Ga<sub>2</sub>Zr<sub>2</sub>Mg in P4/mbm by r2SCAN, with independent particles → film extinction coefficient at 248 nm 2.18, index of refraction of the film at 248 nm 2.30
Ba<sub>2</sub>NaO in Cmme by r2SCAN+rVV10, with independent particles → film extinction coefficient at 248 nm 0.63, index of refraction of the film at 248 nm 1.16
VMn<sub>2</sub>O<sub>5</sub> in C2/c by r2SCAN+U with the gap of HSE06, with independent particles → film extinction coefficient at 248 nm 0.96, index of refraction of the film at 248 nm 2.64
SrAg2Sn2 in I4/mmm by r2SCAN+rVV10, with independent particles → film extinction coefficient at 248 nm 2.16, index of refraction of the film at 248 nm 1.31
Zr<sub>2</sub>CAs in P6<sub>3</sub>/mmc by r2SCAN+rVV10, with independent particles → film extinction coefficient at 248 nm 2.08, index of refraction of the film at 248 nm 2.22
CuPtHf<sub>2</sub> in P2<sub>1</sub>/m by r2SCAN, with independent particles → film extinction coefficient at 248 nm 2.14, index of refraction of the film at 248 nm 2.42
FeCo4Ga in C2/m by r2SCAN, with independent particles → film extinction coefficient at 248 nm 1.93, index of refraction of the film at 248 nm 1.45
VSc<sub>6</sub>O<sub>12</sub> in R-3 by r2SCAN, with independent particles → film extinction coefficient at 248 nm 0.22, index of refraction of the film at 248 nm 2.56